* CsLi₂Sb (Pmmn, orthorhombic): r2SCAN+rVV10 cell volume per atom 31.3 Å³ per atom
* ordered ZnTe₀.₅Se₀.₅ (P-4m2, tetragonal): HSEsol enthalpy of formation -0.70 eV atom⁻¹
* Tl₄SeI₂ (Cmce, orthorhombic): r2SCAN+rVV10 cell volume per atom 38.2 Å³ per atom
* Ti₅Sb (P-62m, hexagonal), double counting: fixed, bands: r2scan, kelvin: 600: r2SCAN+DMFT at 600 K with a fixed double counting spectral weight on magnetic ions normalised to the total at the poorer edge of the DMFT energy gap, assigned 0 if there is no gap or a broad band sets it 0.00 %
* Fe₃Ir₄ (C2/m, monoclinic): r2SCAN crystallographic density D_x 16.58 g/cm^3, formation energy with respect to competing phases 68 meV/atom, crystal binding energy relative to isolated atoms 6.18 eV atom⁻¹, electronic density of states at the Fermi level N(E_F) 0.65 per eV per atom
* discandium carbide (P-3m1, trigonal), (01-12) slab: r2SCAN work function φ 3.13 eV
* Sc₂Al (P6₃/mmc, hexagonal), (10-12) slab: r2SCAN γ_surf 1.44 J/m2
* Ba2CdTe3 (Pnma): G₀W₀@r2SCAN, before the exciton calculated G0W0 band gap without excitonic effects 2.69 eV
* half-Heusler ZrRhBi: r2SCAN enthalpy of formation -0.84 eV atom⁻¹
* ordered BeGe₀.₅Si₀.₅P₂ (I-4, tetragonal): a learned potential, harmonic, on a structure that the potential relaxed and DFT didn't lowest zone-center optical phonon frequency (MLIP, imaginary shown as negative) 166 cm-1, ML-potential frequency of the top Gamma-point phonon excluding the LO shift 622 cm-1, phonon ω_min over cell-doubling q (ML potential, < 0 if imaginary) 111 cm-1, imaginary soft-mode frequency from an ML potential (most negative value, 0 if none) 0 cm-1, highest phonon frequency from a machine-learned interatomic potential 639 cm-1, ⟨ω_ph⟩ (ML potential) 369 cm-1
* calcium nitride fluoride (R-3m, rhombohedral), (0001) slab: r2SCAN (remark: may be polar) γ_surf 1.24 J/m2
* Ta₆Fe₁₆Ge₇ (Fm-3m, cubic): r2SCAN cell volume per atom 13.3 Å³ per atom